Calculated properties

At the DFT-PBE level, Ta2NbMoC4 (R3m) (on the lattice of Hf2NbMoC4) shows a calculated band gap of 0.00 eV.